DFT results

Task: estimate the transition-state theory on rev-vdW-DF2//r2SCAN+rVV10 result for the reaction Hf(NMe2)4 → Hf(NMe2)3* + NMe2* (Hf(NMe2)4 = tetrakis(dimethylamido)hafnium) at a full inhibitor layer of trimethoxy(phenyl)silane (bound by SiPh(OMe)3 → SiC9H13O3* + ½ H2; 1.3 per nm²) on W (110), bare (1.48 nm² cell, gas at 10 Pa) (remark: not checked against measurements; with estimated vibrations).
Answer: log10 of the rate constant of the reaction from the adsorbed state in s⁻¹ (250 °C) -2.8

Q: What does RPBE give for Ti_Ni in orthorhombic NiSi [Pnma, #62] (remark: not checked against measurements)?
A: The lowest principal value of the elastic dipole (positive if it expands the crystal) is 7.6 eV, the middle principal value of the elastic dipole (positive if it expands the crystal) is 8.1 eV and the highest principal value of the elastic dipole (positive if it expands the crystal) is 10.6 eV.

Q: What does ωB97M-V//ωB97X-D3(BJ) give for the gas-phase ion-pair formation e⁻ + Ni(NMe2) → Ni⁺ + NMe2⁻ + e⁻ (remark: not checked against measurements; the double hybrid and the other functionals disagree)?
A: The thermochemical threshold energy at 0 K is 9.28 eV.

Task: estimate the r2SCAN ΔSCF result for an O atom (bonded to 1 Al at 1.75 Å and 2 Mo at 2.01 to 2.20 Å; 1.7 Å into the amorphous Al2O3 from the electrode's outer plane) in a stack of Mo(110)/a-Al2O3/Mo(110) MIM structure with 6.2 added oxygen atoms per nm² (remark: atoms' shifts narrowly missed their lab check; one small model of the interface; the stack has a lower, rebuilt form; the shift's zero is unsure by a few tenths of an eV).
Answer: core-level O 1s binding-energy shift (relative to the mean line 3 to 5.5 Å from the metal in the amorphous Al2O3) -1.85 eV

Q: What does harmonic transition-state theory on optB88-vdW//rev-vdW-DF2 give for CH3NC(CH3)NCHO* dissociation to CH3NC(CH3)NCO* + H* at the (111) surface of copper (remark: the same calculation in rev-vdW-DF2 missed its lab check on barriers)?
A: The log10 of the forward rate constant in s⁻¹ (200 °C) is 1.1, the log10 of the forward rate constant in s⁻¹ (300 °C) is 3.3, the log10 of the forward rate constant in s⁻¹ (400 °C) is 4.9 and the log10 of the backward rate constant in s⁻¹ (300 °C, per site at unit coverages) is 8.6.

Q: What does r2SCAN+rVV10 give for the band of the Si-N stretch of NH2 bonded to Si (mixed with the motion of the slab's own bonds; one mode per cell) at the reacting site after the step N-H* + SiMe2(NMe2)2 → N-SiMe(NMe2)2* + CH4 on (0001) face of beta-Si3N4 carrying 6.0 NH2 sites and 6.0 NH sites per nm² (1.5 nm² cell) (remark: the product may have lower forms)?
A: The mean length of the stretching bonds is 1.723 Å, the Cartesian force constant between the bond's two atoms (along the bond) is 20.4 eV/Å² and the share of the named motion in the band is 67 %.

Q: What does r²SCAN give for interstitial O in a stack of monoclinic HfO2(010) between W(110) electrodes with 5.6 more O per nm² (3.5 Å inside the electrode from interface 1, 9.4×10¹³ per cm²) (remark: one site in one model)?
A: The length of the O atom's shortest bond, to W is 1.96 Å and the Bader charge of the O atom is -1.32 e.

Q: What does ωB97M(2) with measured sublimation enthalpies give for the reaction Mo((CH3)3CN)2(N(CH3)2)2(g) + 2 BH3(g) → Mo(s) + 2 BH2N(CH3)2(g) + 8/3 CH3CHCH2(g) + 2 H2(g) + N2(g) (remark: the same calculation in ωB97M-V missed its lab check)?
A: The reaction enthalpy at 298 K is -1.90 eV.

Q: What does r2SCAN+rVV10//rev-vdW-DF2 give for CH3CHCH2 adsorbed on Al-terminated γ-TiAl(110) (remark: the same calculation in rev-vdW-DF2 missed its lab check on binding energies; the slab's lower magnetic state isn't used)?
A: The harmonic free energy of adsorption at 10 Pa (200 °C) is 0.70 eV, the harmonic free energy of adsorption at 10 Pa (300 °C) is 0.93 eV and the harmonic free energy of adsorption at 10 Pa (400 °C) is 1.15 eV.

Task: estimate the GGA-PBEsol result for Au lattice sites left vacant at random in Al1 Au1 [P2_1/m, #11] (6.0 per 100 lattice sites, or 12% of the Au sites) (remark: the perfect host distorts too; a cell changed shape, which a film might not allow).
Answer: typical distance from Au to the nearest Au 2.89 Å, typical distance from Au to the nearest Al 2.56 Å and typical distance from Al to the nearest Al 2.90 Å

Q: What does HSE06+rVV10 on r2SCAN+rVV10 geometries give for one aluminum atom on free-standing monolayer 1H-MoTe2 with oxygen in place of one tellurium of the upper face (remark: not checked against measurements)?
A: The barrier to pass through the sheet from where it lands (from above) is 2.58 eV and the barrier to pass through the sheet from where it lands (from below) is 1.47 eV.

Task: estimate the r2SCAN+rVV10 result for the reaction GeCl4(g) → GeCl3* + Cl* (dissociative adsorption) at the two atoms of one dimer (bare Si and bare Si) on Si(001)-(2×1):H surface, apart from the reacting sites (2.36 nm² cell).
Answer: length of the new Ge-Si bond in the product 2.40 Å and length of the new Cl-Si bond in the product 2.07 Å

Task: estimate the RPBE result for the Ni vacancy on Ni/Si-terminated L12 Ni3Si(110) (ideal cut, lowest-energy termination) (remark: the same calculation in r2SCAN missed its lab check on pure metals' adatoms; a lower path may exist; uses lower magnetic states in which it wasn't relaxed).
Answer: migration barrier (across [001]) 1.47 eV and activation energy of diffusion, formation plus migration (across [001], stoichiometric crystal at 300 °C) 1.87 eV

Q: What does r2SCAN+rVV10 give for WZ AlN(0001) between (0001)-oriented ruthenium plates with no voltage across them (12 cation planes thick, hcp Ru strained to fit the film, abrupt single-domain model) (remark: not checked against measurements)?
A: The out-of-plane zero-field polarization of the structure in the film's middle (counted from the layered hexagonal structure) is 135.4 μC/cm², the out-of-plane strain in the film's middle (relative to the bulk at the same in-plane lattice) is -0.1 % and the mean out-of-plane polar cation-anion offset in the bulk is 0.59 Å.

Task: estimate the CCSD(T)//ωB97X-D3(BJ) result for the gas-phase dissociative electron attachment e⁻ + Zr(NMe2)(OH)2 → Zr(NMe2)(OH) + OH⁻ (remark: not checked against measurements; a ground state's spin is unsure).
Answer: thermochemical threshold energy at 0 K 3.98 eV

Task: estimate the RPA+rSE@PBEsol//r2SCAN+rVV10 result for NH3 adsorbed on bare bixbyite Y2O3(111) (coverage 0.52 per nm², intact) (remark: not checked against measurements).
Answer: adsorption energy (negative if bound) -0.96 eV

Task: estimate the r2SCAN on r2SCAN+rVV10 geometries result for the reaction Zn-O + H2O → Zn-OH + H-O of one molecule with one Zn-O bond in Zn2SiO4 in the amorphous state (at one 2.09 Å bond picked for a low product, with the attacked Zn bonded to 4 O, and the leaving O to 1 Si and 2 Zn at angles of 97° and 137° to the bond) (remark: the same calculation in r2SCAN+rVV10 missed its lab check on reaction energies; a learned potential made the glass; other bonds change too; the search is unsure in glasses with a metal; includes a settling of the glass itself).
Answer: reaction energy (from the free gas and the empty glass, negative if favourable) -1.35 eV

Q: What does HSE give for an interstitial N2 molecule in amorphous Ga-Zn oxide (Ga:Zn = 1:5) (mean over sites beside voids, Fermi level at the conduction band minimum, against N2 gas) (remark: a learned potential made the glass; not checked against measurements; without dispersion)?
A: The formation energy (charge 0) is 1.13 eV.

Q: What does HSE give for an O vacancy decorated with 2 H atoms close to the a-Al2O3/bixbyite-In2O3(001) interface (1.9 Å into the amorphous Al2O3 from interface 1) (remark: one site in one model)?
A: The net spin moment (charge state +2) is 0.00 μB.

Task: estimate the r2SCAN-D4//ωB97X-D3(BJ) result for dissociative electron ionisation of an isolated GeH2Br2 molecule into GeH2Br⁺, atomic bromine and 2 outgoing electrons (remark: not checked against measurements).
Answer: thermochemical threshold energy at 0 K 11.39 eV

Q: What does HSE give for an ordinary near-interfacial Si-Si bond in atomistic model 3 of SiO2 on a Si(001) substrate (1.5 Å into the Si from interface 1, at a site bonded to 1 O + 3 Si, Fermi level at the VBM of Si) (remark: one site in one model; not checked against measurements)?
A: The formation energy from the neutral site as built (charge +2) is 1.39 eV and the formation energy from the neutral site as built (charge 0) is 0.00 eV.

Q: What does r2SCAN+rVV10 give for a free-standing (001) slab of polar orthorhombic (Pca21) HfO2 with 12 cation layers (polar axis c, with 1 × (F⁻ added on the positive face and O replaced by F on the negative face) per 26 Å² cell) (remark: not checked against measurements; the k-mesh can miss a band edge)?
A: The electron affinity (from the bulk band edge, polarization's positive face) is 2.00 eV and the electron affinity (from the bulk band edge, polarization's negative face) is 2.37 eV.

Task: estimate the RPBE ΔSCF on r2SCAN+rVV10 geometries result for a surface Ru atom (bonded to 9 Ru, and to O and C of the adsorbate; level with the adsorbate-free surface's top heavy atom; one of 2 alike) beside reacted tricarbonyl(1,3-cyclohexadiene)ruthenium (split into C8H8O2Ru (on Ru) and CO (on Ru)) on bare (0001)-oriented ruthenium surface (coverage 0.99 per nm²) (remark: its lab check passed, but had no case like this; other products may be lower).
Answer: core-level Ru 3d5/2 binding energy (from the Fermi level, calibrated to one measured line) 279.82 eV and core-level Ru 3d5/2 binding-energy shift (relative to the substrate's own line) -0.17 eV

Task: estimate the r2SCAN+rVV10 result for the reaction O-H* + AlCl3 → O-AlCl2* + HCl (first ligand exchange) on hydroxylated wurtzite ZnO(0001), with 5.6 bridging OH per nm² (1.08 nm² cell) (remark: a more strongly bound state lies off this path; the polar slab has an unscreened field).
Answer: zero-point correction to the adsorption energy before reaction 0.10 eV